First-principles data

[PBEsol on HSE06 geometries] argutite (germanium dioxide), Hg dopant on a Ge site, charge -1, spin 1/2, about D2h symmetry, nucleus: Ge with 6 O at 1.85 to 1.90 Å, 3.45 Å from the atom with the most spin, mean of 4 alike: ⁷³Ge NQCC (eQV_zz/h) = 10.7 MHz, spin-up minus spin-down electron count in the atom's Voronoi cell = 0.001 electrons